With r2SCAN, we obtain for Ce3Pu2O9 (I-4m2) a calculated whole band gap of the insulating spin of 2.77 eV.
Calculations on NiIrCu (Cmcm) with r2SCAN yield a calculated band gap with spin-orbit coupling of 0.00 eV.
With r2SCAN+rVV10 shifted to the HSE06 gap, we obtain for Cs2AsBrCl6 (Fm-3m) a refractive index at long wavelengths of 2.87, an electronic permittivity of 8.25, a refractive index at 589 nm of 0.54, an onset of direct absorption at 1 per μm of 1.09 eV, a calculated onset above band gap of 0.52 eV and an onset of direct absorption at 10 per μm of 1.30 eV.
With r2SCAN, we obtain for recoil-free γ-ray resonance absorption by tin-119 in SnNpK2Br8 (P2/m) an isomer shift against CaSnO3 or SnO2 (Sn) of 4.14 mm/s, a quadrupole splitting (Sn) of 1.37 mm/s, a field gradient Vzz (Sn) of -16.4 ×10²¹ V/m² and a field gradient's asymmetry (Sn) of 0.17.
With r2SCAN, we obtain for recoil-free γ-ray resonance absorption by ruthenium-99 in RuRhAcO6 (P312) an isomer shift against Ru metal (Ru) of 0.07 mm/s, a quadrupole coupling (Ru) of 0.33 mm/s, a field gradient Vzz (Ru) of 4.28 ×10²¹ V/m² and a field gradient's asymmetry (Ru) of 0.46.
With r2SCAN+U, we obtain for La2CoCrO6 (P21/c) an electron mass (along a) of 1.4 m_e, an electron mass (along b) of 1.6 m_e and an electron mass (normal to the ab plane) of 2.2 m_e.
Calculations on Zn2MnSc8 (C2/m) with r2SCAN yield a formation energy of -0.1 eV/atom.
With HSE06, we obtain for HfMgP2 (R-3m) a calculated band gap of 0.0 eV.
Calculations on Sn2Au4Y (R-3m) with r2SCAN yield a plasma frequency of 5.33 eV, a rms Fermi velocity of 7.57 ×10⁵ m/s, a resistivity times mean free path of 13.9 ×10⁻¹⁶ Ω m², a lowest plasma frequency of 4.41 eV, a highest plasma frequency of 5.74 eV and a resistivity times mean free path along best axis of 12.3 ×10⁻¹⁶ Ω m².
Calculations on HfPt8Cu2 (C2/m) with r2SCAN yield a formation energy of -0.5 eV/atom.
With r2SCAN+rVV10 shifted to the HSE06 gap, we obtain for Zn2LaCsBr8 (R-3) a refractive index at long wavelengths of 1.84, an electronic permittivity of 3.40, a refractive index at 589 nm of 1.88, a birefringence at long wavelengths of 0.017, a birefringence at 589 nm of 0.020 and a Abbe number of 30.
Calculations on Sn2Ba (I41/amd) with r2SCAN yield a resistivity times mean free path along worst axis of 44.2 ×10⁻¹⁶ Ω m².
Calculations on Sr2BaCs3Cl9 (P-3m1) with r2SCAN + SOC yield a valence spin splitting of 0.00 meV, a valence spin splitting coefficient α of 0.00 eV Å, a conduction spin splitting of 0.00 meV and a conduction spin splitting coefficient α of 0.00 eV Å.
With r2SCAN+rVV10, we obtain for CaRb6Cl8 (R-3) an electron effective mass of 0.48 m_e.
With r2SCAN, we obtain for Ca3MgIn12 (P4/mmm) a reflectance (450 nm) of 83 %, a reflectance (550 nm) of 85 %, a reflectance (633 nm) of 85 % and a reflectance (650 nm) of 85 %.
Calculations on GdScB2O6 (R-3) with r2SCAN yield a magnetisation of 0.73 T.